* SrIn$_2$Al$_2$ (space group Imm2, #44), (100) surface, film thickness 4.7 Å: r²SCAN+rVV10 (remark: doubtful: it includes the strain energy of another functional's geometry) surface formation energy 0.83 J/m²